Formula & System & Theory & Remark & Result \\
\hline
reaction Ti(N(CH3)2)2Cl2* + H* → Ti(N(CH3)2)Cl2* + HN(CH3)2* on Al-terminated γ-TiAl(110) precovered with 6.6 H per nm² & 1.37 nm² cell & rev-vdW-DF2 & the layer has a lower arrangement that the search missed; the layer rearranges into a lower form than its reference; the barrier may be too low, as DFT didn't follow the whole path; DFT didn't follow the whole path & Ti-N bond length in the transition state (breaking bond) 2.42 Å; TS N···H distance (bond formation) 1.41 Å; abs(ν_imag) at the TS, rigid slab 1253 cm-1; q_Bader(ads) at the TS -1.92 e; ZPVE correction to the forward barrier height -0.05 eV \\
reaction Ti(CH3)2(NH3)Cp2* → Ti(CH3)2Cp2* + NH3* on N/Ti-terminated TiN(100) & - & rev-vdW-DF2 & - & Ti-N bond length in the transition state (breaking bond) 2.51 Å; abs(ν_imag) at the TS, rigid slab 482 cm-1; q_Bader(ads) at the TS -0.28 e; ZPVE correction to the forward barrier height -0.04 eV \\
reaction Ti(CH3NCH2)(N(CH3)2)3* → Ti(N(CH3)2)3* + CH3NCH2* on Si/Ti-terminated C54-TiSi2(131) (axes a < b < c) & - & rev-vdW-DF2 & - & Ti-N bond length in the transition state (breaking bond) 2.71 Å; abs(ν_imag) at the TS, rigid slab 159 cm-1; q_Bader(ads) at the TS -1.29 e; ZPVE correction to the forward barrier height 0.00 eV \\